Compound & Space group & Case & Theory & Average DOS within approximately ±0.4 eV of the Fermi level [states/eV per atom] \\
\hline
Mo$_{3}$Ga$_{2}$B$_{2}$ & Immm & - & LAK & 0.611 \\
MoP (molybdenum phosphide) & P3m1 & Bi-on-Mo substitution ($\mathrm{Bi_{Mo}}$), 1 in 18 & DFT-HSE06 & 0.292 \\